Computed values

r²SCAN run on TiVO3 (space group R3c), substitutional magnesium on the vanadium site (Mg_V), substitution level 1/8 finished: calculated widest gap near the Fermi level = 0.453 eV, calculated gap between filled and empty levels = 0.453 eV
HSE run on ilmenite-type ZnGeO3, substitutional tin on the zinc site (Sn_Zn), substitution level 1/8 finished: calculated widest gap near the Fermi level = 2.586 eV, calculated gap between filled and empty levels = 1.871 eV